Simulation summary

* In4P3Bi (space group I-42m): HSE06 calculated bandgap energy 0.5 eV
* Mn3FeCo2Ni6 (space group Pmm2), on the lattice of Mn3FePt2Ni6: HSE06 calculated bandgap energy 0.0 eV
* Ni3In2Bi (space group P6/mmm), +2.25% biaxial strain in the (0001) plane: HSE06 calculated bandgap energy 0.0 eV
* rhombohedral MgCd₄SeTe₄ (space group R3m): PBE0-1/3 calculated bandgap energy 2.5 eV